DFT results

SiOCH, modeled as methylated amorphous SiO2 with 2.8 Si-CH3 and 1.4 OH per nm², reaction O-H* + AlCl3 → O-AlCl2* + HCl at a full inhibitor layer of (dimethylamino)trimethylsilane (bound by SiMe3(NMe2) + H* → SiC3H9* + C2H7N; 0.7 per nm²), 1.45 nm² cell, gas at 10 Pa by transition-state theory on optB88-vdW//r2SCAN+rVV10 (remark: not checked against measurements; from a constrained structure, not a true saddle; one patch of a glass that a learned potential made; the slab may have a lower form; with estimated vibrations) -> log10 of the rate constant of the reaction from the adsorbed state in s⁻¹ (250 °C) -2.7
aqueous-phase deprotonation step [SnF2(OH)2(H2O)2] → [SnF2(OH)3(H2O)]⁻ + H⁺ by ωB97M-V/SMD//B3LYP-D4 with no outer waters and a literature proton hydration energy (remark: this method missed its lab check; the method's mean absolute error on like measurements is 4.1 log units) -> pKa at 25 °C 1.2, standard Gibbs energy of reaction at 25 °C 6.9 kJ/mol
isolated slab with 8 metal-atom layers built from bulk ferroelectric Pca21 HfO2 in the (101) orientation, polar axis c, with 1 H2O taken up on each face and 1 × (H⁺ taken off on the positive face and H⁺ added on the negative face) per 36 Å² cell by LDA on r2SCAN+rVV10 geometries (remark: not checked against measurements; sensitive to the arrangement of H) -> vacuum level at the polarization's positive face minus that at its negative face -0.21 eV
wurtzite GaN doped with 33.3% In on the cation sites, (0001) film at -1% biaxial strain, one quasi-random Ga32In16N48 cell by r²SCAN (remark: not checked against measurements) -> static permittivity perpendicular to c (at fixed strain) 10.48, static permittivity along c (at fixed strain) 11.80